First-principles data

When nickel impurity atoms dissolved in MoP (molybdenum phosphide) (P-6m2, No. 187) (chemical-potential range limited by precipitation of the pure elements or by vacancies forming spontaneously, without other compounds as competing phases) is calculated with RPBE on r2SCAN geometries (remark: the same calculation in r2SCAN missed its lab check), the equilibrium activation energy of diffusion by Mo vacancies, from its most stable site (Mo-rich) is 5.89 eV and the equilibrium activation energy of diffusion by Mo vacancies, from its most stable site (P-rich) is 4.26 eV. When iron impurity atoms dissolved in Mo3Si (trimolybdenum silicide) (Pm-3n, No. 223) (chemical-potential range limited by precipitation of the pure elements or by vacancies forming spontaneously, without other compounds as competing phases) is calculated with r2SCAN (remark: this method missed its lab check; this route is in doubt), the equilibrium activation energy of diffusion by Mo vacancies, from its most stable site (Mo-rich) is 5.23 eV and the equilibrium activation energy of diffusion by Mo vacancies, from its most stable site (Si-rich) is 4.06 eV. We ran RPBE on r2SCAN geometries on palladium impurity atoms dissolved in MoSi2 (molybdenum disilicide) (I4/mmm, No. 139) (chemical-potential range limited by precipitation of the pure elements or by vacancies forming spontaneously, without other compounds as competing phases) (remark: the same calculation in r2SCAN missed its lab check; may not be converged with the cell's size; this route is in doubt) and found that its equilibrium activation energy of diffusion by Mo vacancies, from its most stable site (Mo-rich) is 9.85 eV, its equilibrium activation energy of diffusion by Si vacancies, from its most stable site (Mo-rich) is 2.24 eV, its equilibrium activation energy of diffusion by Mo vacancies, from its most stable site (Si-rich) is 7.74 eV and its equilibrium activation energy of diffusion by Si vacancies, from its most stable site (Si-rich) is 4.27 eV.